Crystal, Case, Method, Remark, Share of the named motion in the band [%]
alpha-cristobalite SiO2 (101) surface carrying 4.9 × 10¹⁴ single silanols/cm², "band of the skeletal bend at CH bonded to two C and Ru (mixed with the antisymmetric Ru-C stretch of CH bonded to two C and Ru; the higher in wavenumber of 2 such; one mode per cell) at the reacting site after the step Ru(chd)(CO)3 → Ru(chd)(CO)2* + CO (chd = 1,3-cyclohexadiene), simulation cell of 1.6 nm²", r2SCAN+rVV10, the product may have lower forms, 59